Computed values

Crystal & Case & Functional & Remark & Result \\
\hline
zinc-blende SiGe & Rh_{Si}, ordered alloy, ground-state structure in each charge state & DD-r²SCAN & the same atoms are lower as another defect; not checked against measurements & (+/0) charge transition level above the VBM 0.50 eV; d(ET − EV)/dp, +1/0 level -1 meV/GPa; pressure coefficient of EC − ε(+1/0) -15 meV/GPa \\
Ge (Fd-3m) with As on 0.781% of the Ge sites (3.4×10²⁰ cm⁻³) & periodic array of neutral dopants, at the undoped r2SCAN lattice, no spin-orbit coupling, conduction band edge taken at L & LAK on r²SCAN geometries & the same calculation in HSE06 missed its lab check & calculated shift in band-gap energy when the undoped host is given as many electrons, balanced by a uniform positive background charge -0.004 eV \\